DFT results

1. Fe3Zn4 (space group P63/m): r2SCAN meta-GGA mean net atomic charge of Fe from Bader analysis 0.06 e, mean net atomic charge of Zn from Bader analysis -0.04 e